## Ni2PdPt2Fe5(110) slab in #47, film thickness 6.4 Å
PBEsol results
mean density of states in a window of roughly ±0.2 eV centred on E_F: 0.830 states/eV per atom
spin polarization near E_F: -67.61 %
largest atomic spin magnetic moment: 3.070 μ_B

## Zn3AuPt4 in #69
OFR2 results
mean density of states in a window of roughly ±0.4 eV centred on E_F: 0.325 states/eV per atom

## RuIr3 in C2/m, Ni substituting for Ir (site 3 of 3), 1 in 24
HSE06 results
mean density of states in a window of roughly ±0.4 eV centred on E_F: 0.687 states/eV per atom

## HgCd2Te3(110) slab in #36, film thickness 13.8 Å
r²SCAN results
specific surface energy: 0.2 J/m²

## ordered PbS0.625Se0.375 in #6
HSE06 results
computed widest DOS gap near the Fermi level E_F: 0.814 eV
computed occupied-unoccupied gap: 0.814 eV

## Zr6CoSn2 in P-62m, neutral Sn vacancy, 27-atom cell
HSE06 results
remark: doubtful: a missing or small moment may come from starting with too little spin, or none
mean density of states in a window of roughly ±0.4 eV centred on E_F: 0.739 states/eV per atom

## GaNi2La2(100) slab in #127, film thickness 3.6 Å
r²SCAN results
⟨d_NN⟩: 2.479 angstrom
extent of the slab's atomic coordinates along the surface normal: 2.928 angstrom
minimum interatomic distance: 2.442 angstrom

## HfWZn4 in F-43m, neutral N interstitial, 24-atom cell
mTASK results
mean density of states in a window of roughly ±0.4 eV centred on E_F: 0.330 states/eV per atom